| compound | symmetry | system | functional | remark | surface energy [J/m²] |
|---|---|---|---|---|---|
| Mo2GeAs | P-6m2, No. 187 | (11-22) face | r2SCAN | - | 1.83 |
| Ag8BrCl | Amm2, No. 38 | (001) face | r2SCAN+rVV10 | - | 0.16 |
| GaSi3Se | P-3m1 | (10-10) surface | r2SCAN+rVV10 | - | 1.30 |
| Sc2S3 | C2/m, No. 12 | (20-3) face | r2SCAN | - | 0.52 |
| MgCuNaSiS4 | Pc, No. 7 | (230) face | r2SCAN | perhaps lowered by a distortion | 0.43 |
| K2WOF6 | Cm | (021) surface | r2SCAN+U+rVV10 | - | 0.21 |
| Re2CrCa2O12 | C2/c, No. 15 | (10-1) face, non-spin-polarized | r2SCAN | - | 0.31 |
| InScSe2 | R-3m, No. 166 | (0001) face | r2SCAN+rVV10 | may be polar | 0.62 |
| Sn3Ag3Ge2P6 | I-43m, No. 217 | (310) face | r2SCAN+rVV10 | perhaps lowered by a distortion | 0.94 |
| D03 CoFe3 | - | (111) face | r2SCAN | - | 2.87 |
| D019 Ti3In | P63/mmc | (30-31) surface | PBEsol | - | 1.92 |
| Pd5Au2In2 | Cmcm | (001) surface | r2SCAN | - | 1.29 |